ordered In₀.₂₅Ga₀.₇₅S (P3m1), lattice parameters set to InGa₃Se₄ values; LDA; direction-averaged hole mass m_h (harmonic mean) 0.632 m₀
NaLaHfSnO6 (I-4), +0.8% uniaxial strain along [110]; MS2 (remark: doubtful); direction-averaged hole mass m_h (harmonic mean) 1.835 m₀
ordered Na₀.₅Li₀.₅NbO₃ (R3); PBE; direction-averaged hole mass m_h (harmonic mean) 2.889 m₀
GeSiN₂O (P2₁), (100) plane strained biaxially by +3%; PBEsol (remark: doubtful); direction-averaged hole mass m_h (harmonic mean) 5.284 m₀
ilmenite-type LN; revPBE; direction-averaged hole mass m_h (harmonic mean) 2.005 m₀
GaAl₂As₃ (I4̄m2), +2% strain applied along the [001] axis; PBEsol+D3(BJ); direction-averaged hole mass m_h (harmonic mean) 0.185 m₀; energy difference ΔE with respect to the unstrained lattice 2.071 meV per atom; axial stress under uniaxial loading (tensile positive) 1.520 GPa
B₄PN₃ (P4̄3m); AM05; direction-averaged hole mass m_h (harmonic mean) 0.409 m₀
ordered Mg₀.₁₂₅Cd₀.₃₇₅Zn₀.₅O (Pm), +0.75% strain applied along the [001] axis; PBEsol (remark: doubtful: the gap is so narrow that the bands may be inverted); direction-averaged hole mass m_h (harmonic mean) 0.274 m₀
alpha-Ga4GeO8 (C2/m), +1% biaxial strain in the (010) plane; PBEsol; direction-averaged hole mass m_h (harmonic mean) 3.171 m₀; energy difference ΔE with respect to the unstrained lattice 1.848 meV per atom; average in-plane stress (σ_xx + σ_yy)/2 (tensile > 0) 2.987 GPa
TlAsF6 (R-3); r2SCAN+rVV10+SOC; direction-averaged hole mass m_h (harmonic mean) 3.784 m₀
BiScN₂ (C2/m); PBE; direction-averaged hole mass m_h (harmonic mean) 0.413 m₀
Li2TeO3 (Cc), +1% biaxial strain in the (100) plane; LDA (remark: doubtful); direction-averaged hole mass m_h (harmonic mean) 2.373 m₀